Calculated properties

Crystal  Case  Method  Remark  ΔG of the reactant complex vs. separated reactants (25 °C) [kJ/mol]  Relative Gibbs energy of TS1 (Si-O formation, 25 °C, separated reactants taken as zero) [kJ/mol]  ΔG(INT) vs. separated reactants (adduct, 25 °C) [kJ/mol]  G_rel of transition state 2 (H transfer and Si–O bond rupture, 25 °C, zero at the isolated reactants) [kJ/mol]  Product-complex free energy at 25 °C, referenced to the free reactants [kJ/mol]
Si(OH)3–OSiH3 + H2O (aqueous Si–O cleavage, SiO2 cluster model)  no further explicit waters, etchant at 1 mol/L, associative path  ωB97M-V/SMD//B3LYP-D4  this method missed its lab check  8.9  101.3  96.8  143.0  29.6